PET-OMat-S (machine-learned potential) gives selenium incorporated on the arsenic sublattice (Se_As) in AlAs (space group I4̄m2, no. 119) (-1% biaxial strain in the (001) plane, 1/27 doping) a substitution energy of -0.30 eV.
PET-OMAD-S (machine-learned potential) predicts that chlorine incorporated on the selenium sublattice (Cl_Se) (next to 2 Ti and 1 Zr) in ZrTiSe₂Te₂ (space group Pm, no. 6) (site fraction 1/8) (remark: doubtful: it includes the strain energy of another functional's geometry) has a substitution energy of -0.63 eV.
PBE+D3 predicts that F substituting for S (site 2 of 2) in AlPS4 (space group P222) (1 in 16) (remark: doubtful: it includes the strain energy of another functional's geometry) has a substitution energy of -2.05 eV.
DFT-PBEsol predicts that sulfur incorporated on the nitrogen sublattice (S_N) (site 5 of 8) in GeSi₅N₈ (space group Pm, no. 6) (site fraction 1/16) has a substitution energy of 4.84 eV.